Computed values

Sr2CaSn5 [Cmcm] | r2SCAN meta-GGA | elastic constant (C44) 15.5 GPa | elastic constant (C55) 22.1 GPa | elastic constant (C66) 21.8 GPa
VTi2Se4 [Cm] | r2SCAN meta-GGA | elastic constant (C11) 123 GPa | elastic constant (C12) 36.2 GPa | elastic constant (C13) 37.8 GPa | elastic constant (C22) 115 GPa | elastic constant (C23) 42.0 GPa | elastic constant (C33) 130 GPa